2H-WS2, pair made of a vacancy on the W sublattice and a Nb-on-W substitution by r2SCAN (remark: Nb_W–v_W(-3) may not be converged) -> (2-/3-) charge transition level above the VBM 1.05 eV
O8 Sr6 Zr1 (Fm-3m), Zr self-interstitial by HSE06 (remark: further charges may be stable) -> (0/-) charge transition level above the VBM 5.16 eV, (0/-) charge transition level below the CBM 0.14 eV, (-/2-) charge transition level above the VBM 5.20 eV, (-/2-) charge transition level below the CBM 0.10 eV